PET-OMat-S (machine-learned potential) gives monoclinic Sc6Te4S in C2/m a Voigt–Reuss–Hill shear modulus of 28.48 GPa, an E_VRH of 72.31 GPa, a highest Gamma-point phonon wavenumber of the calculated cell of 367.8 cm^-1, a Poisson's ratio (Voigt–Reuss–Hill average) of 0.270, a longitudinal sound velocity vl (polycrystalline) of 4.285 km s⁻¹ and a shear sound speed (polycrystalline) of 2.406 km s⁻¹.
HSE06 predicts that NbCoPb in F-43m has a Voigt–Reuss–Hill shear modulus of 71.48 GPa, an E_VRH of 187.4 GPa, a c11 of 303.7 GPa, a c12 of 96.17 GPa, a c44 of 55.48 GPa and a Poisson's ratio (Voigt–Reuss–Hill average) of 0.311.
MACE-MPA-0 (machine-learned potential) predicts that GaAl2B2N5 in Imm2 has a Voigt–Reuss–Hill shear modulus of 128.8 GPa, an E_VRH of 322.3 GPa, a Poisson's ratio (Voigt–Reuss–Hill average) of 0.252, a HV (empirical estimate) of 19.45 GPa, a longitudinal sound velocity vl (polycrystalline) of 9.731 km s⁻¹ and a shear sound speed (polycrystalline) of 5.606 km s⁻¹.
PET-MAD-S 1.6+D3(BJ) (machine-learned potential) predicts that tetragonal KNa4I5 in I4/mmm has a Voigt–Reuss–Hill shear modulus of 10.76 GPa, an E_VRH of 26.94 GPa, a c11 of 31.70 GPa, a c12 of 15.59 GPa, a c13 of 6.64 GPa and a c33 of 41.43 GPa.
EAM (force field) gives tetragonal Pt5PdCu4 in P4/mmm a Voigt–Reuss–Hill shear modulus of 55.50 GPa, an E_VRH of 152.8 GPa, a c11 of 305.6 GPa, a c12 of 148.8 GPa, a c13 of 186.8 GPa and a c33 of 221.4 GPa.
SevenNet-0 (machine-learned potential) predicts that monoclinic Pr2Ag2O5 in C2/m has a Voigt–Reuss–Hill shear modulus of 30.75 GPa, an E_VRH of 81.75 GPa, a highest Gamma-point phonon wavenumber of the calculated cell of 482.4 cm^-1, a Poisson's ratio (Voigt–Reuss–Hill average) of 0.329, a longitudinal sound velocity vl (polycrystalline) of 4.181 km s⁻¹ and a shear sound speed (polycrystalline) of 2.109 km s⁻¹.
PET-OMat-S (machine-learned potential) gives hexagonal Ti4C2GeSn in P-6m2 a Voigt–Reuss–Hill shear modulus of 97.03 GPa, an E_VRH of 237.1 GPa, a c11 of 261.0 GPa, a c12 of 85.14 GPa, a c13 of 76.54 GPa and a c33 of 279.4 GPa.
SevenNet-0 (machine-learned potential) predicts that monoclinic RbLiZnO2 in C2/m has a Voigt–Reuss–Hill shear modulus of 16.73 GPa, an E_VRH of 45.13 GPa, a Poisson's ratio (Voigt–Reuss–Hill average) of 0.349, a longitudinal sound velocity vl (polycrystalline) of 4.069 km s⁻¹, a shear sound speed (polycrystalline) of 1.962 km s⁻¹ and a Debye temperature derived from elastic moduli of 269.3 K.
SevenNet-0 (machine-learned potential) predicts that Ba4Zn2AsP3 in P1 has a Voigt–Reuss–Hill shear modulus of 13.24 GPa, an E_VRH of 34.58 GPa, a highest Gamma-point phonon wavenumber of the calculated cell of 245.1 cm^-1, a Poisson's ratio (Voigt–Reuss–Hill average) of 0.306, a longitudinal sound velocity vl (polycrystalline) of 3.262 km s⁻¹ and a shear sound speed (polycrystalline) of 1.724 km s⁻¹.
PET-OMat-S (machine-learned potential) gives BiSb3S6 in P21/m a Voigt–Reuss–Hill shear modulus of 13.55 GPa, an E_VRH of 33.70 GPa and a Poisson's ratio (Voigt–Reuss–Hill average) of 0.244.
LDA predicts that cubic Na2LiRhH6 in Fm-3m has a Voigt–Reuss–Hill shear modulus of 36.94 GPa, an E_VRH of 87.80 GPa, a c11 of 92.00 GPa, a c12 of 24.44 GPa, a c44 of 39.21 GPa and a Poisson's ratio (Voigt–Reuss–Hill average) of 0.188.
PBEsol gives Pb4Cd2Te5Se in C2/m a Voigt–Reuss–Hill shear modulus of 21.83 GPa, an E_VRH of 56.83 GPa, a Poisson's ratio (Voigt–Reuss–Hill average) of 0.301, a longitudinal sound velocity vl (polycrystalline) of 3.093 km s⁻¹, a shear sound speed (polycrystalline) of 1.649 km s⁻¹ and a Debye temperature derived from elastic moduli of 175.5 K.
SevenNet-0 (machine-learned potential) predicts that La2Al2Pb3Ge in P3m1 has a Voigt–Reuss–Hill shear modulus of 7.06 GPa, an E_VRH of 20.08 GPa, a highest Gamma-point phonon wavenumber of the calculated cell of 232.7 cm^-1, a mixing enthalpy with respect to P-3m1 LaAlGe2 and P-3m1 LaAlPb2 of 55.13 meV per atom, a Poisson's ratio (Voigt–Reuss–Hill average) of 0.422 and a longitudinal sound velocity vl (polycrystalline) of 2.646 km s⁻¹.
PET-OMAD-S+D3(BJ) (machine-learned potential) predicts that tetragonal In2SiS in P-4m2 has a Voigt–Reuss–Hill shear modulus of 21.32 GPa, an E_VRH of 56.53 GPa, a c11 of 95.75 GPa, a c12 of 36.68 GPa, a c13 of 45.95 GPa and a c33 of 55.25 GPa.
PBEsol gives triclinic Ba2PN3 in P-1 a Voigt–Reuss–Hill shear modulus of 33.96 GPa, an E_VRH of 89.61 GPa, a Poisson's ratio (Voigt–Reuss–Hill average) of 0.319, a longitudinal sound velocity vl (polycrystalline) of 4.720 km s⁻¹ and a shear sound speed (polycrystalline) of 2.431 km s⁻¹.
PET-OMat-S (machine-learned potential) predicts that tetragonal Cs2Na2SeTe in P4mm has a Voigt–Reuss–Hill shear modulus of 8.35 GPa, an E_VRH of 21.15 GPa, a c11 of 30.36 GPa, a c12 of 4.34 GPa, a c13 of 10.92 GPa and a c33 of 23.10 GPa.
MACE-MPA-0 (machine-learned potential) gives MgLaRu in P-62m a Voigt–Reuss–Hill shear modulus of 17.78 GPa, an E_VRH of 49.37 GPa, a c11 of 86.11 GPa, a c12 of 69.05 GPa, a c13 of 62.33 GPa and a c33 of 103.4 GPa.
PET-OMAD-S+D3(BJ) (machine-learned potential) predicts that orthorhombic Al2SSe2 in Imm2 has a Voigt–Reuss–Hill shear modulus of 22.75 GPa, an E_VRH of 57.10 GPa, a Poisson's ratio (Voigt–Reuss–Hill average) of 0.255, a longitudinal sound velocity vl (polycrystalline) of 4.363 km s⁻¹, a shear sound speed (polycrystalline) of 2.502 km s⁻¹ and a Debye temperature derived from elastic moduli of 294.0 K.
PET-OMat-S (machine-learned potential) predicts that BaY2Ag3 in P4/mmm has a Voigt–Reuss–Hill shear modulus of 19.27 GPa, an E_VRH of 50.56 GPa, a c11 of 67.36 GPa, a c12 of 32.64 GPa, a c13 of 33.00 GPa and a c33 of 71.30 GPa.
PET-OMAD-S (machine-learned potential) predicts that tetragonal Mg3Au4Zn in P4/mmm has a Voigt–Reuss–Hill shear modulus of 30.71 GPa, an E_VRH of 83.08 GPa, a c11 of 111.1 GPa, a c12 of 86.39 GPa, a c13 of 85.10 GPa and a c33 of 110.0 GPa.
MACE-MPA-0 (machine-learned potential) gives monoclinic CaPb2SnTe2S2 in P2/m a Voigt–Reuss–Hill shear modulus of 21.55 GPa, an E_VRH of 55.26 GPa, a highest Gamma-point phonon wavenumber of the calculated cell of 193.2 cm^-1, a Poisson's ratio (Voigt–Reuss–Hill average) of 0.282, a longitudinal sound velocity vl (polycrystalline) of 3.417 km s⁻¹ and a shear sound speed (polycrystalline) of 1.884 km s⁻¹.
PET-OMAD-S (machine-learned potential) predicts that tetragonal TiRh5Ga4 in P4/mmm has a Voigt–Reuss–Hill shear modulus of 66.09 GPa, an E_VRH of 177.8 GPa, a c11 of 292.6 GPa, a c12 of 121.8 GPa, a c13 of 170.3 GPa and a c33 of 217.9 GPa.
MACE-MPA-0 (machine-learned potential) gives GdBiO3 in Cm a Voigt–Reuss–Hill shear modulus of 27.08 GPa, an E_VRH of 70.85 GPa and a Poisson's ratio (Voigt–Reuss–Hill average) of 0.308.
SevenNet-0 (machine-learned potential) predicts that cubic Co8MnAl3Ga4 in Pm-3m has a Voigt–Reuss–Hill shear modulus of 65.89 GPa, an E_VRH of 176.1 GPa, a highest Gamma-point phonon wavenumber of the calculated cell of 313.5 cm^-1, a mixing enthalpy with respect to Fm-3m Co2MnGa and Fm-3m Co2AlGa of 21.66 meV per atom, a Poisson's ratio (Voigt–Reuss–Hill average) of 0.337 and a longitudinal sound velocity vl (polycrystalline) of 5.870 km s⁻¹.